Simulation summary

## monoclinic cobalt palladium selenide (CoPdSe4) (space group P2/m)
r2SCAN+rVV10 results
permittivity at 633 nm (ε1): 1.2
permittivity at 633 nm (ε2): 24

## tetragonal silver bismuth copper fluoride (AgBiCu2F8) (space group I422)
r2SCAN+U results
volume: 13.4 Å³ per atom

## tetragonal MnCo3 intermetallic (space group P4/mmm)
r2SCAN results
resistivity times mean free path along worst axis: 11.7 ×10⁻¹⁶ Ω m²
spin polarisation of current: 72 %

## cubic gadolinium oxide (space group Ia-3)
r2SCAN results
mean Bader charge (Gd): 2.12 e
mean Bader charge (O): -1.42 e